Computed values

r²SCAN+rVV10 run on alpha″-tricadmium diarsenide [#137] finished: mean Bader basin volume V_Bader of Cd = 22.9 Å^3, mean Bader basin volume V_Bader of As = 29.6 Å^3